First-principles data

rev-vdW-DF2 predicts that the C(CH₃)CH₂CH₂CHCH ring adsorbed on the silicon-terminated (210) face of HfSi (axes ordered b < c < a) has a net Bader charge of the adsorbate of -0.58 e, a ΔΦ upon adsorption (1 adsorbate per 1.07 nm²) of -0.76 eV and an upper end of the adsorbate's harmonic vibrational spectrum of 3027 1/cm. r2SCAN-D4/SMD//B3LYP-D4 gives the aqueous-phase reaction of H2O with SiF₃-Si(SiH₃)₃ (Si cluster model) that breaks the Si-Si bond (3 further explicit waters, in pure water, associative path) (remark: this method missed its lab check) a free energy of the pre-reaction complex with respect to the isolated reactants at 25 °C of 19.9 kJ/mol, an activation free energy ΔG‡ from the isolated reactants to TS1 at 25 °C (H transfer with formation of the Si-O bond) of 45.8 kJ/mol, a Gibbs free energy of the first intermediate (adduct) relative to the separated reactants at 25 °C of 2.0 kJ/mol, a ΔG‡ of TS2 (Si–Si scission, 25 °C) measured from the separated reactants of 60.9 kJ/mol, a relative Gibbs energy ΔG of INT2 (bond cleaved, incoming group bound to the central atom, 25 °C, separated reactants as zero) of 37.0 kJ/mol and a G(TS3, 3 H transfers) − ΣG(isolated reactants) at 25 °C of 36.2 kJ/mol. HSE06 on r2SCAN geometries predicts that a Zn atom (bonded to 4 O at 1.90 to 2.07 Å) in amorphous oxide with a metal composition of In:Ga:Zn = 3:1:2 (defect-free, quenched sample 7) (remark: such values missed their lab check; a learned potential made the glass) has a ⁶⁷Zn quadrupole coupling C_Q (eQV_zz/h) of 10.1 MHz. LAK on r2SCAN geometries gives an O atom (bonded to 2 In, 1 Ga and 1 Zn; 3.06 Å from the defect) at an O vacancy (charge 0; the missing O was bonded to 1 In, 1 Ga and 2 Zn; nearest metals Ga at 1.5 Å, Zn at 1.7 Å, In at 2.3 Å, Zn at 2.6 Å and Zn at 3.3 Å) in amorphous-phase InGaZnO₄ (remark: such values missed their lab check; a learned potential made the glass) an electric quadrupole coupling constant C_Q of the O-17 nucleus of 2.57 MHz. scalar-relativistic r2SCAN predicts that a free pair of neutral rhodium and tantalum atoms (lowest electronic state found, relative to the separate atoms) (remark: not checked against measurements; lacks spin-orbit coupling, which matters here) has an E_int at R = 1.8 Å of -2.754 eV and an E_int at R = 2 Å of -4.582 eV. r2SCAN-D4/SMD//B3LYP-D4 predicts that Si-N bond breaking by H2O (H₃PO₄-assisted, aqueous, Si3N4 cluster model Si(NH₂)₂F-NH₂) (3 further explicit waters, etchant at 1 mol/L, associative path) (remark: this method missed its lab check) has a G(TS3, 2 H transfers) − ΣG(isolated reactants) at 25 °C of -57.7 kJ/mol, a G_rel of the 4th intermediate (adduct, 25 °C, separated reactants as reference) of -59.3 kJ/mol, a Gibbs energy of the fourth transition state relative to the separated reactants (Si-O forms and H transfer, 25 °C) of -34.7 kJ/mol, a Gibbs energy change from the separated reactants to the fifth intermediate (adduct) at 25 °C of -112.8 kJ/mol, a ΔG of TS5 (Si–N cleavage) vs. separated reactants at 25 °C of -73.3 kJ/mol and a relative Gibbs energy of the post-reaction complex (25 °C, separated reactants as zero) of -119.8 kJ/mol. r2SCAN+rVV10 gives the etch step *HfF4 + *O + HF(g) + H2O(g) → *HfF4-F + *O-H + H2O(g) (HF splitting its H-F bond over HfF4 and O, with H2O as the proton's relay) on a-HfO₂ surface, F surface density 6.7 nm⁻² (at a site where one Hf atom starts bonded to O at 1.96, O at 2.03, O at 2.03, F at 2.16, F at 2.18, F at 2.25, F at 2.43 Å, 1.19 nm² cell) (remark: not checked against measurements; a barrierless path may exist; a higher saddle may lie on the way; one patch of a glass that a learned potential made; one site of one small amorphous model; other bonds change too; the saddle covers only a later part of the step; the surface is metastable, as it has a lower form) an overall activation energy with desorption included, taken as the largest climb from any state to a later one of 0.64 eV. r2SCAN+rVV10 on rescaled r2SCAN geometries predicts that the point defect Cᵢ in scandium trialuminide (Pm3̄m) (most stable site, C next to 4 Al and 2 Sc, C taken from diamond) (remark: not checked against measurements) has a heat of solution without zero-point correction of 0.96 eV. transition-state theory on r2SCAN+rVV10 gives Mo(CO)6 adsorbed on a full inhibitor layer of butylphosphonic acid (bound by BuPO3H2 + OH* → PC4H10O3* + H2O; 3.4 per nm²), less one molecule per cell, on amorphous SiO₂ with 4.1×10¹⁴ OH/cm² (1.45 nm² cell, gas at 10 Pa) (remark: not checked against measurements; one patch of a glass that a learned potential made; the slab has a lower form; with estimated vibrations) a log10(equilibrium coverage) of the molecularly adsorbed species at 250 °C, as a fraction of sites and with reactions neglected of -5.1. rev-vdW-DF2 predicts that an ordered monolayer of the thiol C6HF5S (R-SH → RS* + H*, R = pentafluorophenyl, H* on a surface anion) on pristine (0001) face of the α polymorph of Al₂O₃ (2.56 molecules per nm², 1 per cell) (remark: this kind of calculation missed its lab check; such tilts were far too large) has a tilt angle of the tails relative to the surface normal of 76 °. RPBE on rescaled rev-vdW-DF2 geometries predicts that Cl in place of one Al atom 2.1 Å below the Al/Ni-terminated NiAl(110) surface (remark: the same calculation in rev-vdW-DF2 missed its lab check on pure metals) has a substitution energy ΔE_sub (Cl source: HCl gas minus 0.5 H₂, Al sink: solid Al) of 4.68 eV and an energy of the impurity at this site relative to the same kind of site 4.2 Å deep (negative means more stable here) of -0.13 eV. hybrid DFT (HSE06) gives the point defect Y_{Si} in diamond cubic elemental silicon (charge -1, Y relaxed off the site) (remark: from a small supercell, whose images affect the defect strongly; rough, as an atom is too loosely held to be harmonic) a k_stretch(Y–Si) for the 3 nearest Si neighbouring Y or its starting site of 6.0 eV/Å² and a stretching constant k(Y–Si) for the 4th nearest Si among atoms neighboring Y or its starting site of 4.7 eV/Å². CCSD(T)//ωB97X-D3(BJ) predicts that the gas-phase ion-pair formation e⁻ + Te(iPr)F → Te(iPr)⁺ + F⁻ + e⁻ (remark: not checked against measurements) has a thermodynamic threshold (T = 0 K) of 8.36 eV. DFT (PBEsol) predicts that silicon-doped HfO₂, orthorhombic, space group Pbcn (No. 60), 6.25% cation-site doping (clamped to the polar phase's (001) plane at -3% biaxial strain, in its own lowest orientation, one quasi-random Hf30Si2O64 cell) (remark: not checked against measurements) has a total energy relative to the ferroelectric orthorhombic (Pca2_1) film of -40.1 meV per formula unit. optB88-vdW//rev-vdW-DF2 predicts that scission of surface-bound CHCCH into surface-bound CHC and CH on Cu(111) (remark: not checked against measurements) has a reaction energy with each species adsorbed separately of 1.11 eV. ωB97X-D3(BJ) gives the activated complex through which Si₂H₆ oxidatively adds to Rh(CH₂CHCH₂)(CO) in the gas phase to yield Rh(CH₂CHCH₂)(SiH₃)₂(CO) (singlet path) a magnitude of the imaginary vibrational frequency of 135 1/cm, a Rh–H distance for the extra bond between the two reactants of 1.96 Å, a bond order (Mayer) of the additional Rh···H bonding interaction between the reactants of 0.22 and an overall charge on the first reactant's atoms by Hirshfeld (stockholder) partitioning of 0.11 e.